Computed values

V2MoAu (P4/mmm) | r2SCAN+SOC | calculated energy gap 0.0 eV